Simulation summary

bismuth manganese indium oxide Bi2MnInO6 (P1) / r²SCAN+U / elastic constant (C11): 197 GPa / elastic constant (C12): 71.5 GPa / elastic constant (C13): 82.7 GPa / elastic constant (C22): 153 GPa / elastic constant (C23): 61.4 GPa / elastic constant (C33): 108 GPa
barium nickel tin oxide BaNi2Sn2O7 (I4/mmm) / r²SCAN+U / electron density of states mass: 0.31 m_e / effective density of conduction states at 300 K: 4.3e+18 per cm³ / distance to the next conduction band of its spin: 1.88 eV / hole mass: 2.5 m_e / hole density of states mass: 5.0 m_e / effective density of valence states at 300 K: 2.8e+20 per cm³